Computed values

Crystal & Space group & Functional & Remark & Volume [Å³/atom] \\
\hline
trigonal CrGa$_2$S$_4$ & P$\bar{3}$m1, No. 164 & LDA & doubtful & 18.4 \\